DD-PBE0 on HSE06 geometries gives Fe_Si in 3C-silicon carbide (F-43m, #216) (3C, q=+2, S=1, ≈T_d) (remark: may be spin-contaminated) a sum of C atomic spin populations of -0.60 electrons, a sum of Fe atomic spin populations of 2.45 electrons and a sum of Si atomic spin populations of 0.15 electrons.